First-principles data

crystal  space group  method  bulk modulus [GPa]  measured
V3C2  Cmcm  PBEsol  297  -
Nb4VS4  C2/m  r²SCAN  114  -
CaO4V2  P21/c  r2SCAN+U  183  -
KCu4Sn2  R-3m  r2SCAN+rVV10  52  -
Ni4Ga3Ge4  R-3m  LDA  139  -
Al8CaY3  R3m  r²SCAN  79  -
Na2O3Zn2  P43212  r²SCAN  87  -
Si4Y5  Pnma  LDA  85  -
Au7F48GeSb7Tc  P1  r2SCAN+rVV10  23  -
Ga10MgTi3Zn2  P4/mmm  r²SCAN  99  -
B4CdMo4Sn  I-42m  r²SCAN  185  -
BaKNb5O9  P4mm  r²SCAN  190  -
Ir2O9Sr5  P321  r²SCAN  99  -
SiTe3Y  R-3  r2SCAN+D4  21  -
ZrO2 (zirconia)  Pca21  r²SCAN  205  ZrO2 (phase not stated): bulk modulus = 212 GPa
CsO6Ti3  C2/m  PBEsol  74  -